Simulation summary

DFT-r2SCAN run on ScInS3, Y dopant on a Sc site in a sheet, 1 out of 4 (remark: doubtful) finished: ionization energy = 6.78 eV